## NaEr4Ge4 (Pnma), (101) surface
DFT-r2SCAN results
E_surf: 1.14 J/m2

## Bi2SnZn (100) surface (I-42d, #122)
r2SCAN+rVV10 results
E_surf: 0.61 J/m2

## Pt4Si (111) surface (P4/nmm, #129)
r2SCAN+rVV10 results
E_surf: 2.10 J/m2

## NbNi2ScSn2 (11-20) surface (R3m, #160), spin polarisation off
DFT-r2SCAN results
E_surf: 1.95 J/m2

## CIn2Th3 (310) surface (P4_132, #213)
DFT-r2SCAN results
E_surf: 1.02 J/m2

## cubic OSZr (111) surface
DFT-r2SCAN results
E_surf: 0.86 J/m2

## Cl3InNa (101) surface (P2_1, #4)
DFT-r2SCAN results
E_surf: 0.19 J/m2

## BaO4Sr3 (310) surface (Pm-3m, #221)
DFT-r2SCAN results
E_surf: 0.71 J/m2

## Pd3SrZn2 (10-11) surface (P6/mmm, #191)
DFT-r2SCAN results
E_surf: 1.27 J/m2

## Al2Cu3Pd4 (105) surface (I4/mmm, #139)
DFT-PBEsol results
E_surf: 1.82 J/m2

## SrBi4Ti4O15 (Cmcm), (511) surface
DFT-r2SCAN results
remark: perhaps lowered by a distortion
E_surf: 0.88 J/m2

## MgRh6As4 (P-6m2), (11-21) surface
DFT-r2SCAN results
E_surf: 1.34 J/m2

## CrHo3O6 (11-23) surface (R-3, #148)
DFT-r2SCAN results
remark: may be polar
E_surf: 1.51 J/m2

## AlB6O18Sr6Y (3-2-12) surface (R-3, #148)
DFT-r2SCAN results
E_surf: 1.01 J/m2

## Cd2In3Li3 (013) surface (Immm, #71)
r2SCAN+rVV10 results
E_surf: 0.74 J/m2

## InLa2Te (102) surface (P4/mmm, #123)
r2SCAN+rVV10 results
E_surf: 0.78 J/m2

## Cu2GeMgSe4 (110) surface (Pmn2_1, #31)
DFT-r2SCAN results
E_surf: 0.30 J/m2

## Fe5Pd (Cmmm), (001) surface
DFT-r2SCAN results
E_surf: 2.17 J/m2

## T2-B2Nb5Si (100) surface
DFT-r2SCAN results
E_surf: 3.04 J/m2

## Ti2Zr (20-21) surface (P6/mmm, #191)
DFT-r2SCAN results
E_surf: 1.85 J/m2

## Pt4RbSn12 (111) surface (Im-3, #204)
DFT-r2SCAN results
E_surf: 0.71 J/m2

## AsBePSi (102) surface (I2_12_12_1, #24)
DFT-r2SCAN results
E_surf: 1.14 J/m2

## O4SnZn2 (100) surface (P4_122, #91)
DFT-r2SCAN results
E_surf: 1.18 J/m2

## MnSi2Zr (112) surface (Immm, #71)
DFT-PBEsol results
E_surf: 2.41 J/m2